Simulation summary

Within r2SCAN ΔSCF on r2SCAN+rVV10 geometries, a surface Ti atom (bonded to 5 O, and to Cl of the adsorbate; 1.6 Å below the adsorbate-free surface's top heavy atom) beside intact adsorbed SiH2Cl2 on hydroxylated anatase TiO₂ (001) facet with 4.7 singly coordinated OH groups per nm² (adsorbed at an areal density of 0.78/nm²) (remark: its lab check passed, but had no case like this; the real surface's full reconstruction is left out; partly dissociated, with a bond stretched by over 18%; its calibration, in a metal, may not carry over; less sure for a transition metal in a compound) is found to have a core-level Ti 2p3/2 binding energy (from the vacuum level of the adsorbate-free surface, calibrated to one measured line) of 463.43 eV.